Nb4SiBi2 (space group I4/mcm)
functional: r2SCAN
real relative permittivity (n² − k²) at 633 nm: 8.2
imaginary part of the dielectric constant at a wavelength of 633 nm: 23

Rh5Zn4Ge (space group P4/mmm)
functional: r2SCAN
cell volume per atom: 13 A^3/atom

Nb3Al2 (space group P4/mbm)
functional: r2SCAN
D(EF): 0.37 per eV per atom

SrCa2SiO (space group P4/mmm)
functional: r2SCAN
fraction of incident sunlight absorbed by an opaque specimen: 66 %
light transmittance τv of a 10 nm layer: 43 %
spectral width of the hyperbolic regime: 0.00 eV
⟨ε2^inter⟩ (800–2500 nm): 6.8